Calculated properties

PBEsol gives Ti₂Mo₂N₃ [I4/mmm, No. 139] a density of states N(E) averaged over approximately EF ± 0.2 eV of 0.385 states/eV per atom, a modulus of rigidity (Hill average) of 181.2 GPa, an isotropic Young's modulus in the Voigt–Reuss–Hill (VRH) scheme of 454.2 GPa, a C11 of 666.5 GPa, a C12 of 101.6 GPa and a C13 of 138.7 GPa.
PBEsol gives the (010) IrPdSi₂ surface [P2₁/m, No. 11] (10.5 Å thick film) a density of states N(E) averaged over approximately EF ± 0.2 eV of 0.368 states/eV per atom.
r²SCAN predicts that the (110) Ti₄IrCo surface [P4/mmm, No. 123] (8.5 Å thick film) has a density of states N(E) averaged over approximately EF ± 0.2 eV of 0.802 states/eV per atom, a spin polarization ratio near the Fermi energy of 7.71 % and a largest local spin magnetic moment μ_spin of 1.377 Bohr magnetons.
optPBE-vdW gives GdRu₂B₂ [Fddd, No. 70] a density of states N(E) averaged over approximately EF ± 0.2 eV of 0.384 states/eV per atom, a spin polarization ratio near the Fermi energy of 7.06 % and a largest local spin magnetic moment μ_spin of 6.761 Bohr magnetons.
SOGGA gives the (112̄0) Ir₂PdNi surface [R3̄m, No. 166] (5.4 Å thick film) a density of states N(E) averaged over approximately EF ± 0.2 eV of 1.848 states/eV per atom.
PBEsol gives LaTaSi₃ [P6₃/mmc, No. 194] a density of states N(E) averaged over approximately EF ± 0.2 eV of 0.436 states/eV per atom, a modulus of rigidity (Hill average) of 85.94 GPa, an isotropic Young's modulus in the Voigt–Reuss–Hill (VRH) scheme of 211.0 GPa, a C11 of 252.2 GPa, a C12 of 82.63 GPa and a C13 of 65.92 GPa.
HSEsol gives the (112̄0) Ca₂Mg₆Y surface [P6/mmm, No. 191] (13.6 Å thick film) (remark: doubtful) a density of states N(E) averaged over approximately EF ± 0.2 eV of 0.862 states/eV per atom.
r2SCAN+D3(BJ)+SOC predicts that HfTi₃Bi₂P₂ [P3m1, No. 156] has a density of states N(E) averaged over approximately EF ± 0.2 eV of 0.350 states/eV per atom.
r2SCAN+rVV10 predicts that BaPd₂InAl [P4/nmm, No. 129] (remark: doubtful) has a density of states N(E) averaged over approximately EF ± 0.2 eV of 0.578 states/eV per atom.
r2SCAN-L predicts that SrRh₂SiGe [P4/nmm, No. 129] (remark: doubtful) has a density of states N(E) averaged over approximately EF ± 0.2 eV of 0.544 states/eV per atom.
HSE06 gives a (001) film of Au2Al (about 11 Å thick) a density of states N(E) averaged over approximately EF ± 0.2 eV of 0.202 states/eV per atom.
HISS gives the (001) surface of SrPtGe [P213] (13.2 Å film) a density of states N(E) averaged over approximately EF ± 0.2 eV of 0.261 states/eV per atom.
r²SCAN predicts that the (010) Zr₂FeSi₂ surface [C2/m, No. 12] (5.8 Å thick film) has a density of states N(E) averaged over approximately EF ± 0.2 eV of 0.593 states/eV per atom, a spin polarization ratio near the Fermi energy of -20.71 % and a largest local spin magnetic moment μ_spin of 2.629 Bohr magnetons.
HSE06 predicts that Co3AuSn2 [P-3m1] has a density of states N(E) averaged over approximately EF ± 0.2 eV of 0.295 states/eV per atom, a spin polarization ratio near the Fermi energy of -32.18 % and a largest local spin magnetic moment μ_spin of 1.674 Bohr magnetons.
r2SCAN-L gives CaAg₂GeSi [I4mm, No. 107] a density of states N(E) averaged over approximately EF ± 0.2 eV of 0.281 states/eV per atom.
r²SCAN predicts that TiAuZn2 [F-43m] has a density of states N(E) averaged over approximately EF ± 0.2 eV of 0.460 states/eV per atom and an average vF of 4.313 10⁵ m/s.
HSE06 gives Cr₃Rh₄ [I4/mmm, No. 139] a density of states N(E) averaged over approximately EF ± 0.2 eV of 0.661 states/eV per atom.
BEEF-vdW gives the (100) PtSnTe surface [Pca2₁, No. 29] (13.0 Å thick film) a density of states N(E) averaged over approximately EF ± 0.2 eV of 0.409 states/eV per atom.
r2SCAN+D3(BJ)-ATM gives the (110) Mg₃Sc₄Rh surface [P4/mmm, No. 123] (6.9 Å thick film) (remark: doubtful: the cells may be in different spin or electronic states, so their differences needn't come from the stated change) a density of states N(E) averaged over approximately EF ± 0.2 eV of 0.937 states/eV per atom and a spin polarization ratio near the Fermi energy of -3.17 %.
r2SCAN+SOC predicts that the (100) surface of YAu2Ga2 [I4/mmm] (4.0 Å film) has a density of states N(E) averaged over approximately EF ± 0.2 eV of 0.579 states/eV per atom.
PBEsol predicts that Zr₄Ag₃ [I4/mmm, No. 139] has a density of states N(E) averaged over approximately EF ± 0.2 eV of 0.575 states/eV per atom, a modulus of rigidity (Hill average) of 45.30 GPa, an isotropic Young's modulus in the Voigt–Reuss–Hill (VRH) scheme of 120.5 GPa, a C11 of 165.1 GPa, a C12 of 85.99 GPa and a C13 of 106.3 GPa.
WC gives a (110) film of ScAuZnAl (about 9 Å thick, with Hg for the outermost Zn) a density of states N(E) averaged over approximately EF ± 0.2 eV of 0.396 states/eV per atom.
LDA predicts that MgScCu₂Ga₂ [P3̄m1, No. 164] has a density of states N(E) averaged over approximately EF ± 0.2 eV of 0.447 states/eV per atom.
r²SCAN predicts that the (101) CoIn₂ surface [I4/mcm, No. 140] (8.4 Å thick film) has a density of states N(E) averaged over approximately EF ± 0.2 eV of 0.810 states/eV per atom.
PBEsol predicts that the (10-10) surface of YPd2Sb [P63/mmc] (11.7 Å film) has a density of states N(E) averaged over approximately EF ± 0.2 eV of 0.622 states/eV per atom.
HISS gives CePdP [P6₃/mmc, No. 194] a density of states N(E) averaged over approximately EF ± 0.2 eV of 0.154 states/eV per atom, a spin polarization ratio near the Fermi energy of 45.53 % and a largest local spin magnetic moment μ_spin of 0.997 Bohr magnetons.
PBEsol predicts that the (010) TaRuSi surface [Pnma, No. 62] (7.7 Å thick film) has a density of states N(E) averaged over approximately EF ± 0.2 eV of 0.879 states/eV per atom.
r2SCAN+D3(BJ)-ATM predicts that the (110) surface of LiBa2RuO6 [Fm-3m] (8.5 Å film) has a density of states N(E) averaged over approximately EF ± 0.2 eV of 0.342 states/eV per atom, a spin polarization ratio near the Fermi energy of 98.98 % and a largest local spin magnetic moment μ_spin of 1.007 Bohr magnetons.
PBEsol gives ZrTiAs₂ [P3̄m1, No. 164] a density of states N(E) averaged over approximately EF ± 0.2 eV of 0.371 states/eV per atom, a modulus of rigidity (Hill average) of 73.74 GPa, an isotropic Young's modulus in the Voigt–Reuss–Hill (VRH) scheme of 185.9 GPa, a C11 of 190.7 GPa, a C12 of 87.24 GPa and a C13 of 98.90 GPa.
r²SCAN predicts that the (100) surface of RuB2 [Pmmn] (10.0 Å film) has a density of states N(E) averaged over approximately EF ± 0.2 eV of 0.267 states/eV per atom.
r²SCAN predicts that Sc₅Ru₄Pt [P4/mmm, No. 123] has a density of states N(E) averaged over approximately EF ± 0.2 eV of 0.550 states/eV per atom.
PBEsol predicts that a thin (101̄0)-oriented layer of BaCu₂Al (around 7 Å in thickness, indices relative to the ordered structure's axes) has a density of states N(E) averaged over approximately EF ± 0.2 eV of 0.548 states/eV per atom.